Calculated properties

Q: What does DFT (r2SCAN) give for intermetallic Ba$_2$Sn [Fm$\bar{3}$m, cubic]?
A: The magnetic moment per atom is 0.00 Bohr magnetons per atom.

Task: estimate the at 0 K, r²SCAN+D4 result for Cl1 F1 O1 Se1 [Pca2$_1$, orthorhombic].
Answer: largest clamped electro-optic coefficient 13.20 pm/V, largest product of refractive index cubed and clamped Pockels coefficient 68.2 pm/V and best-direction ratio of clamped n³r to the dielectric constant along the field 13.87 pm/V